{"formula": "gas-phase dissociation AsH2(hmds)⁺ → AsH2⁺ + hmds", "case": "hmds: bis(trimethylsilyl)amido", "xc": "ωB97M-V//ωB97X-D3(BJ)", "remark": "not checked against measurements", "energy of dissociation at 0 K [eV]": 4.42}